DFT results

Calculations on PbNd3MgSb3O14 (R-3m) with r2SCAN yield an incompressibility of 163 GPa.